Computed values

Formula & Symmetry & Case & Functional & Result \\
\hline
LaRhPF & P4/nmm & (100) facet, 3.9-Å-thick slab & r²SCAN & specific surface energy 1.02 J m⁻² \\
VMoPt14 & P4/mmm & neutral Pt vacancy (site 4 of 5), 32-atom cell & HSE & highest spin moment of any atom 1.850 μB \\
Y$_{2}$NO & R-3m & $\mathrm{C_{N}}$ defect, 1-in-7 replacement & SevenNet-0 (machine-learned potential) & substitution energy 1.81 eV \\
La$_{2}$Y$_{3}$ & R-3m & - & vdW-DF2 & lowest q = 0 optical phonon frequency ν$_{opt}$ (minus sign if imaginary) 35.29 cm^-1 \\